Ta₆C₅ (#12) by SevenNet-l3i5 (machine-learned potential) (remark: without LO-TO splitting) => top zone-centre optical mode 660 cm⁻¹
CaAl₂P₂ (#166), at the lattice parameters of CaAl₂As₂ by WC => theoretical band gap 0.15 eV